Computed values

At the PBE0-D3(BJ) level, the gas-phase reaction Al(SMe)3 → Al(SMe)2 + SMe shows an Al-S bond length to the leaving ligand in the reactant of 2.173 Å, a Wiberg-Mayer bond order to the leaving group (total) of 1.03, an inverse compliance constant of the breaking bond of 225 N/m, a Q_Bader(L), L = leaving ligand, reactant geometry of -0.75 e and a vertical electronic dissociation energy (unrelaxed fragments) of 369 kJ/mol.
According to PBE0-D3(BJ), the gas-phase reaction AlCl2(SH) → AlCl2 + SH has an Al-S bond length to the leaving ligand in the reactant of 2.157 Å, a Wiberg-Mayer bond order to the leaving group (total) of 1.06, an inverse compliance constant of the breaking bond of 242 N/m, a Q_Bader(L), L = leaving ligand, reactant geometry of -0.73 e and a vertical electronic dissociation energy (unrelaxed fragments) of 388 kJ/mol.
At the PBE0-D3(BJ) level, the gas-phase reaction AlMe2Cl(SMe2) → AlMe2Cl + Me2S shows an Al-S bond length to the leaving ligand in the reactant of 2.463 Å, a Wiberg-Mayer bond order to the leaving group (total) of 0.48, an inverse compliance constant of the breaking bond of 67 N/m, a Q_Bader(L), L = leaving ligand, reactant geometry of 0.03 e and a vertical electronic dissociation energy (unrelaxed fragments) of 122 kJ/mol.
According to PBE0-D3(BJ), the gas-phase reaction AlH2(SMe) → AlH2 + SMe has an Al-S bond length to the leaving ligand in the reactant of 2.167 Å, a Wiberg-Mayer bond order to the leaving group (total) of 1.15, an inverse compliance constant of the breaking bond of 232 N/m, a Q_Bader(L), L = leaving ligand, reactant geometry of -0.76 e and a vertical electronic dissociation energy (unrelaxed fragments) of 386 kJ/mol.